Fd-3m La2Sn2O7(100) on Fm-3m CdO(100) by r2SCAN+rVV10 -> work of separation per unit area 1.18 J/m2, shortest film–substrate distance 2.10 Å, interfacial dipole energy -0.118 eV
IrO₂ (110) [P4₂/mnm]/BaTiO₃ (100) [P4mm] junction by r2SCAN+rVV10 (remark: this method failed a lab check: work of separation) -> work of separation per unit area 2.15 J/m2
YAlO₃ (110) [Pnma]/La₂Si₂O₇ (001) [P2₁/c] junction by r2SCAN+rVV10 -> work of separation per unit area 2.02 J/m2, shortest film–substrate distance 1.94 Å, interfacial dipole energy 0.446 eV
ZnTe (111)A [F4̄3m]/Bi₂Te₃ (0001) [R3̄m] junction, coincidence cell 2 by r2SCAN+rVV10 -> work of separation per unit area 0.358 J/m2, shortest film–substrate distance 2.96 Å, interfacial dipole energy 0.373 eV